DFT results

Within r2SCAN+rVV10, the reaction O-H* + CoCp(CO)2 → O-Co(CO)2* + CpH (first ligand exchange) on alpha-cristobalite SiO₂ (101) surface, single silanol coverage 4.9 /nm² (1.63 nm² cell) is found to have a zero-point energy correction to the activation energy from the adsorbed state of -0.08 eV, a zero-point correction to E_TS, with the separated reactants as the zero of energy of -0.08 eV, a ZPE shift of the initial-state adsorption energy (before reaction) of 0.01 eV and a zero-point energy correction to the reaction energy from the separated reactants to the separated products of -0.10 eV.